MgLaSi (#62) by r2SCAN -> interband ε2 (3 eV) 16, interband ε2 (5 eV) 6.9
Ti8FeCu3 (P4/mmm) by r2SCAN -> interband ε2 (3 eV) 15, interband ε2 (5 eV) 8.4
AlPt₃ (#221) by r2SCAN -> interband ε2 (0.5 eV) 10, interband ε2 (0.75 eV) 17, interband ε2 (1 eV) 21, interband ε2 (1.25 eV) 26, interband ε2 (1.5 eV) 23, interband ε2 (2 eV) 39
WNb₂S₆ (#12) by r2SCAN+rVV10 -> interband ε2 (3 eV) 3.5, interband ε2 (5 eV) 10
PtCuSb (Cmce) by r2SCAN -> interband ε2 (0.5 eV) 75, interband ε2 (0.75 eV) 71, interband ε2 (1 eV) 54, interband ε2 (1.25 eV) 42, interband ε2 (1.5 eV) 29, interband ε2 (2 eV) 17
MoRh6Ga (P4/mmm) by r2SCAN -> interband ε2 (3 eV) 23, interband ε2 (5 eV) 6.9
Sc2PtAu (Fm-3m) by r2SCAN -> interband ε2 (0.5 eV) 43, interband ε2 (0.75 eV) 14, interband ε2 (1 eV) 8.3, interband ε2 (1.25 eV) 5.5, interband ε2 (1.5 eV) 5.5, interband ε2 (2 eV) 4.4
InNi₃Mg₂ (#194) by r2SCAN -> interband ε2 (0.5 eV) 67, interband ε2 (0.75 eV) 53, interband ε2 (1 eV) 41, interband ε2 (1.25 eV) 29, interband ε2 (1.5 eV) 26, interband ε2 (2 eV) 13
LuB2C2 (P4/mbm) by r2SCAN -> interband ε2 (0.5 eV) 22, interband ε2 (0.75 eV) 16, interband ε2 (1 eV) 5.3, interband ε2 (1.25 eV) 2.5, interband ε2 (1.5 eV) 1.5, interband ε2 (2 eV) 6.0
Al₄CoZr (#51) by r2SCAN -> interband ε2 (0.5 eV) 44, interband ε2 (0.75 eV) 32, interband ε2 (1 eV) 32, interband ε2 (1.25 eV) 38, interband ε2 (1.5 eV) 33, interband ε2 (2 eV) 22
InAg₃Zr (#63) by r2SCAN -> interband ε2 (3 eV) 13, interband ε2 (5 eV) 7.6
Pt₂Mo (#63) by r2SCAN -> interband ε2 (3 eV) 30, interband ε2 (5 eV) 10
Ag₂CaSr (#51) by r2SCAN -> interband ε2 (3 eV) 3.2, interband ε2 (5 eV) 2.5
Al₃Pd₄Hf (#166) by r2SCAN -> interband ε2 (3 eV) 9.6, interband ε2 (5 eV) 8.0
MgNi3Si2 (P6/mmm) by r2SCAN -> interband ε2 (3 eV) 8.1, interband ε2 (5 eV) 9.7
CuPtZrSi₂ (#119) by r2SCAN -> interband ε2 (0.5 eV) 35, interband ε2 (0.75 eV) 48, interband ε2 (1 eV) 31, interband ε2 (1.25 eV) 20, interband ε2 (1.5 eV) 18, interband ε2 (2 eV) 22
Rh₅TiCa₂Si₂ (#127) by r2SCAN -> interband ε2 (3 eV) 15, interband ε2 (5 eV) 7.5
SnNb₄GeB₂ (#187) by r2SCAN -> interband ε2 (3 eV) 18, interband ε2 (5 eV) 14
V₂TaZrGe₂ (#99) by r2SCAN -> interband ε2 (3 eV) 17, interband ε2 (5 eV) 8.8
SnGaLa₄O (#63) by r2SCAN -> interband ε2 (3 eV) 9.2, interband ε2 (5 eV) 6.4
YScZn2Sn2 (P63/mmc) by r2SCAN -> interband ε2 (3 eV) 14, interband ε2 (5 eV) 9.7
GaNb₄Ge (#124) by r2SCAN -> interband ε2 (3 eV) 16, interband ε2 (5 eV) 11
Cu₂Si (#141) by r2SCAN -> interband ε2 (0.5 eV) 84, interband ε2 (0.75 eV) 71, interband ε2 (1 eV) 45, interband ε2 (1.25 eV) 36, interband ε2 (1.5 eV) 26, interband ε2 (2 eV) 18
Zr₃C (#71) by r2SCAN -> interband ε2 (3 eV) 11, interband ε2 (5 eV) 8.7
Zn₂Cu₂LaCa₂Si₄ (#71) by r2SCAN -> interband ε2 (3 eV) 16, interband ε2 (5 eV) 7.5
GaAuBa (#187) by r2SCAN -> interband ε2 (3 eV) 2.4, interband ε2 (5 eV) 7.9
AlZnAg₅ (#63) by r2SCAN -> interband ε2 (0.5 eV) 74, interband ε2 (0.75 eV) 58, interband ε2 (1 eV) 42, interband ε2 (1.25 eV) 26, interband ε2 (1.5 eV) 20, interband ε2 (2 eV) 14
Ga₃LaGe (#63) by r2SCAN -> interband ε2 (3 eV) 19, interband ε2 (5 eV) 7.0
Ba2Au6Ga (P-3m1) by r2SCAN -> interband ε2 (0.5 eV) 47, interband ε2 (0.75 eV) 39, interband ε2 (1 eV) 30, interband ε2 (1.25 eV) 26, interband ε2 (1.5 eV) 20, interband ε2 (2 eV) 18
Mo4Mn3 (P6/mmm) by r2SCAN -> interband ε2 (3 eV) 23, interband ε2 (5 eV) 14
TaCr4Al (F-43m) by r2SCAN -> interband ε2 (0.5 eV) 22, interband ε2 (0.75 eV) 50, interband ε2 (1 eV) 50, interband ε2 (1.25 eV) 55, interband ε2 (1.5 eV) 64, interband ε2 (2 eV) 34
TiFeNiIr (Pmmm) by r2SCAN -> interband ε2 (0.5 eV) 24, interband ε2 (0.75 eV) 24, interband ε2 (1 eV) 22, interband ε2 (1.25 eV) 24, interband ε2 (1.5 eV) 32, interband ε2 (2 eV) 51